MGGAC predicts that TmAgSe2 (P-421m) (remark: doubtful: the average over energy may be far from the value at the Fermi level itself, and can even change the other way) has a density of states N(E) averaged over approximately E_F ± 0.2 eV of 0.589 states/eV per atom and a spin polarization near the Fermi level of -95.61 %.

MGGAC gives Ba3FeBi2O9 (P-3m1) a net magnetic moment μ of 0.30 Bohr magnetons per atom.

r2SCAN+rVV10 gives SnSb4Te7 (P-3m1) a min. optical phonon freq. at Γ (imag. as negative) of 15.48 cm^-1.

optB86b-vdW gives NbAu2 (P6/mmm) (at 12 GPa) (remark: without LO-TO splitting) a top zone-centre optical mode of 195 cm^-1.